Ga5AsSb4 (space group Cm), (010) surface, 8.5 Å film / PET-OMat-S (machine-learned potential) / surface formation energy: 0.45 J/m²
Mn2BaSb2 (space group I4/mmm), (101) slab, 8.4 Å film / SevenNet-l3i5 (machine-learned potential) (remark: not the ground state) / surface formation energy: 0.38 J/m²
Cu2TiMg (space group P4/mmm), (110) slab, 8.8 Å film / PET-OMat-S (machine-learned potential) / surface formation energy: 1.36 J/m²
In4AlP5 (space group R3m), (11-20) surface, 4.1 Å film / PBEsol / surface formation energy: 0.59 J/m²